DFT results

r2SCAN gives Ra3Ta2O8 in R-3m a nearest neighbours (Ta–O) of 1.84 Å and a nearest neighbours (Ra–O) of 2.67 Å.

r2SCAN gives Mg6Cu6Zn in P6/mmm a states at the Fermi level per eV per atom of its element (Cu 3d) of 0.061 and a states at the Fermi level per eV per atom of its element (Zn 3d) of 0.004.

r2SCAN predicts that TaNb2Fe in I4/mmm has a resistivity times mean free path along worst axis of 18.1 ×10⁻¹⁶ Ω m².

r2SCAN gives MgZrRhZn in F-43m a wavelength (dip in reflectance) of 700 nm and a reflectance (dip in reflectance) of 41 %.